Simulation summary

orthorhombic Hf₂AgN [Cmcm] by r2SCAN → average QTAIM atomic volume of Hf 14.4 Å³, average QTAIM atomic volume of Ag 22.1 Å³, average QTAIM atomic volume of N 11.7 Å³
tetragonal Sc₄RuGa [P4/mmm] by r2SCAN → average QTAIM atomic volume of Sc 15.6 Å³, average QTAIM atomic volume of Ru 29.7 Å³, average QTAIM atomic volume of Ga 28.7 Å³
monoclinic CaTi₄S₈ [C2/m] by r2SCAN → average QTAIM atomic volume of Ca 14.2 Å³, average QTAIM atomic volume of Ti 8.9 Å³, average QTAIM atomic volume of S 28.4 Å³
hexagonal Ti₄CuAlC₂ [P-6m2] by r2SCAN → average QTAIM atomic volume of Ti 9.9 Å³, average QTAIM atomic volume of Cu 19.8 Å³, average QTAIM atomic volume of Al 22.1 Å³, average QTAIM atomic volume of C 12.8 Å³